- Be4MgSSe4 (I-4m2, tetragonal): PBEsol (remark: without LO-TO splitting) ω_max(Γ) 591 cm-1
- AtHg (F-43m, cubic): PBEsol (remark: without LO-TO splitting) ω_max(Γ) 62 cm-1
- CaCdF4 (I41/amd): r2SCAN (remark: without LO-TO splitting) ω_max(Γ) 401 cm-1
- AgBaBiSr (F-43m, cubic), +1.5% (111) biaxial strain: HSE06 (remark: without LO-TO splitting) ω_max(Γ) 98 cm-1
- Cu3InMg2 (Cmmm, orthorhombic): PBEsol (remark: without LO-TO splitting) ω_max(Γ) 290 cm-1
- Mn2Si2Y (I4/mmm, tetragonal), in the unit cell of ScMn2Si2: PBEsol (remark: without LO-TO splitting) ω_max(Γ) 456 cm-1
- CdNbPd2 (P4/mmm, tetragonal): BEEF-vdW (remark: without LO-TO splitting) ω_max(Γ) 208 cm-1
- PdIn3 (Cmcm): PET-OMat-S (machine-learned potential) (remark: without LO-TO splitting) ω_max(Γ) 187 cm-1
- As3Ga3InSb (Amm2, orthorhombic), at a pressure of 0.5 GPa: PBEsol (remark: without LO-TO splitting) ω_max(Γ) 252 cm-1
- Al2CO (P-4m2): PET-OMAD-S (machine-learned potential) (remark: without LO-TO splitting) ω_max(Γ) 786 cm-1
- Mg3CdSe4 (Cmmm): PBEsol (remark: without LO-TO splitting) ω_max(Γ) 299 cm-1
- SrSnF6 (R-3): HSE06 (remark: without LO-TO splitting) ω_max(Γ) 616 cm-1
- CsCl-type KH (Pm-3m): HSE06 (remark: without LO-TO splitting) ω_max(Γ) 395 cm-1
- HfSc3Ir2 (Fmm2): SevenNet-0 (machine-learned potential) (remark: without LO-TO splitting) ω_max(Γ) 164 cm-1
- Hf3Pt2SSe9 (P3m1), -1% uniaxial strain along [1-100]: r²SCAN+rVV10 (remark: without LO-TO splitting) ω_max(Γ) 309 cm-1
- Mo3Ta5 (Pmm2, orthorhombic): EAM (force field) (remark: without LO-TO splitting) ω_max(Γ) 227 cm-1